Calculated properties

PSO (space group I4/mmm) / LDA / average volume per atom: 13.0 A^3/atom
RbKMgSnTe4 (space group P422, No. 89) / GGA-PBEsol / average volume per atom: 33.9 A^3/atom
aluminum monoselenide (space group Fm-3m, No. 225) / rev-vdW-DF2 / average volume per atom: 20.4 A^3/atom
Ru2Co3Ni (space group Pm, No. 6), at 1.5 GPa / PET-OMat-S (machine-learned potential) / average volume per atom: 11.8 A^3/atom